With scalar-relativistic r2SCAN, we obtain for a free pair of neutral neon and sulfur atoms (best candidate found for the electronic ground state) an energy spacing of the two most stable electronic configurations identified at an interatomic distance of 0.5 Å of 0.82 eV, an energy spacing of the two most stable electronic configurations identified at an interatomic distance of 2 Å of 0.83 eV, an energy spacing of the two most stable electronic configurations identified at an interatomic distance of 2.2 Å of 0.62 eV, an energy spacing of the two most stable electronic configurations identified at an interatomic distance of 2.4 Å of 0.34 eV, an energy spacing of the two most stable electronic configurations identified at an interatomic distance of 2.6 Å of 0.19 eV and an energy spacing of the two most stable electronic configurations identified at an interatomic distance of 2.8 Å of 0.10 eV.

Calculations on an isolated pair of neutral Mg and Se atoms (lowest electronic state found) with scalar-relativistic r2SCAN yield an energy spacing of the two most stable electronic configurations identified at an interatomic distance of 0.3 Å of 0.28 eV, an energy spacing of the two most stable electronic configurations identified at an interatomic distance of 0.35 Å of 0.79 eV and an energy spacing of the two most stable electronic configurations identified at an interatomic distance of 2.2 Å of 0.55 eV.

With scalar-relativistic r2SCAN, we obtain for an isolated pair of neutral Cr and Fe atoms (lowest electronic state found) an energy spacing of the two most stable electronic configurations identified at an interatomic distance of 0.2 Å of 0.05 eV, an energy spacing of the two most stable electronic configurations identified at an interatomic distance of 0.25 Å of 0.79 eV, an energy spacing of the two most stable electronic configurations identified at an interatomic distance of 0.6 Å of 0.96 eV, an energy spacing of the two most stable electronic configurations identified at an interatomic distance of 0.7 Å of 0.78 eV, an energy spacing of the two most stable electronic configurations identified at an interatomic distance of 0.8 Å of 0.13 eV and an energy spacing of the two most stable electronic configurations identified at an interatomic distance of 0.9 Å of 0.05 eV.

With scalar-relativistic r2SCAN, we obtain for a free pair of neutral neon and sodium atoms (best candidate found for the electronic ground state) an energy spacing of the two most stable electronic configurations identified at an interatomic distance of 0.7 Å of 0.67 eV.

With scalar-relativistic r2SCAN, we obtain for a free pair of neutral calcium and lead atoms (best candidate found for the electronic ground state) an energy spacing of the two most stable electronic configurations identified at an interatomic distance of 0.45 Å of 0.99 eV, an energy spacing of the two most stable electronic configurations identified at an interatomic distance of 0.6 Å of 0.03 eV, an energy spacing of the two most stable electronic configurations identified at an interatomic distance of 0.8 Å of 0.77 eV, an energy spacing of the two most stable electronic configurations identified at an interatomic distance of 0.9 Å of 0.40 eV, an energy spacing of the two most stable electronic configurations identified at an interatomic distance of 1.1 Å of 0.11 eV and an energy spacing of the two most stable electronic configurations identified at an interatomic distance of 1.2 Å of 0.43 eV.

With scalar-relativistic r2SCAN, we obtain for an isolated pair of neutral S and Y atoms (lowest electronic state found) an energy spacing of the two most stable electronic configurations identified at an interatomic distance of 0.2 Å of 0.88 eV, an energy spacing of the two most stable electronic configurations identified at an interatomic distance of 0.25 Å of 0.85 eV, an energy spacing of the two most stable electronic configurations identified at an interatomic distance of 0.3 Å of 0.76 eV, an energy spacing of the two most stable electronic configurations identified at an interatomic distance of 0.35 Å of 0.76 eV, an energy spacing of the two most stable electronic configurations identified at an interatomic distance of 0.4 Å of 0.84 eV and an energy spacing of the two most stable electronic configurations identified at an interatomic distance of 0.7 Å of 0.68 eV.

Calculations on an isolated pair of neutral Li and Mg atoms (lowest electronic state found) with scalar-relativistic r2SCAN yield an energy spacing of the two most stable electronic configurations identified at an interatomic distance of 2.2 Å of 0.24 eV, an energy spacing of the two most stable electronic configurations identified at an interatomic distance of 2.4 Å of 0.44 eV and an energy spacing of the two most stable electronic configurations identified at an interatomic distance of 2.6 Å of 0.62 eV.

Calculations on a free pair of neutral lithium and bromine atoms (best candidate found for the electronic ground state) with scalar-relativistic r2SCAN yield an energy spacing of the two most stable electronic configurations identified at an interatomic distance of 0.35 Å of 0.79 eV.

With scalar-relativistic r2SCAN, we obtain for a free pair of neutral sodium and tellurium atoms (best candidate found for the electronic ground state) an energy spacing of the two most stable electronic configurations identified at an interatomic distance of 0.25 Å of 0.22 eV, an energy spacing of the two most stable electronic configurations identified at an interatomic distance of 0.3 Å of 0.06 eV, an energy spacing of the two most stable electronic configurations identified at an interatomic distance of 0.45 Å of 0.31 eV, an energy spacing of the two most stable electronic configurations identified at an interatomic distance of 0.5 Å of 0.12 eV, an energy spacing of the two most stable electronic configurations identified at an interatomic distance of 1.8 Å of 0.71 eV and an energy spacing of the two most stable electronic configurations identified at an interatomic distance of 2 Å of 0.18 eV.

Calculations on an isolated pair of neutral Co and Ru atoms (lowest electronic state found) with scalar-relativistic r2SCAN yield an energy spacing of the two most stable electronic configurations identified at an interatomic distance of 1.1 Å of 0.09 eV, an energy spacing of the two most stable electronic configurations identified at an interatomic distance of 1.2 Å of 0.04 eV, an energy spacing of the two most stable electronic configurations identified at an interatomic distance of 1.3 Å of 0.16 eV, an energy spacing of the two most stable electronic configurations identified at an interatomic distance of 1.4 Å of 0.19 eV, an energy spacing of the two most stable electronic configurations identified at an interatomic distance of 1.5 Å of 0.23 eV and an energy spacing of the two most stable electronic configurations identified at an interatomic distance of 1.6 Å of 0.13 eV.

Calculations on an isolated pair of neutral Rb and Sn atoms (lowest electronic state found) with scalar-relativistic r2SCAN yield an energy spacing of the two most stable electronic configurations identified at an interatomic distance of 2.4 Å of 0.29 eV and an energy spacing of the two most stable electronic configurations identified at an interatomic distance of 2.6 Å of 0.73 eV.

With scalar-relativistic r2SCAN, we obtain for an isolated pair of neutral He and N atoms (lowest electronic state found) an energy spacing of the two most stable electronic configurations identified at an interatomic distance of 1.2 Å of 0.90 eV and an energy spacing of the two most stable electronic configurations identified at an interatomic distance of 1.3 Å of 0.19 eV.